{"formula": "ZrNi2P2", "sg": "P-3m1", "xc": "PET-OMat-S (machine-learned potential)", "remark": "without LO-TO splitting", "ω_max(Γ) [1/cm]": 358}
{"formula": "Pt3InC", "sg": "Pm-3m, cubic", "xc": "PBEsol", "remark": "without LO-TO splitting", "ω_max(Γ) [1/cm]": 376}
{"formula": "Li2RaSiS4", "sg": "I-42m, tetragonal", "xc": "r2SCAN+D4", "remark": "without LO-TO splitting", "ω_max(Γ) [1/cm]": 509}
{"formula": "HfZrRh2As2", "sg": "P-4m2, tetragonal", "xc": "PBEsol", "remark": "without LO-TO splitting", "ω_max(Γ) [1/cm]": 237}
{"formula": "CaLaCu2As2", "sg": "P-3m1, trigonal", "xc": "PBEsol", "remark": "without LO-TO splitting", "ω_max(Γ) [1/cm]": 239}
{"formula": "NaAlS2", "sg": "P-3m1", "xc": "WC", "remark": "without LO-TO splitting", "ω_max(Γ) [1/cm]": 455}
{"formula": "ScBi3Se4Te2", "sg": "Cm, monoclinic", "xc": "r2SCAN+D3(BJ)", "remark": "without LO-TO splitting", "ω_max(Γ) [1/cm]": 232}
{"formula": "LaS2", "sg": "C2/m, monoclinic", "xc": "PBEsol", "remark": "without LO-TO splitting", "ω_max(Γ) [1/cm]": 412}